First-principles data

formula	symmetry	system	functional	remark	result
CaMg2N2O8	P-3	-	PBEsol	-	formation energy -1.38 eV/atom
orthorhombic CdSiPBi	I2₁2₁2₁, no. 24	-	B3PW91	doubtful: the run may have ended in a false, metastable or unconverged electronic or spin state	computed band gap 0.15 eV
chalcostibite CuSbS₂	Pnma, no. 62	uniaxial strain ∥ [001]: +1%	r2SCAN	-	longest distance from Sb to its first shell of neighbours 2.583 Å; mean transverse strain -0.207 %
orthorhombic Ti-In compound Ti₃In	Pmmn, no. 59	-	r2SCAN	-	density of states within about 0.2 eV of the Fermi level 0.818 states/eV per atom; energy relative to the Pm-3m structure -17.86 meV/atom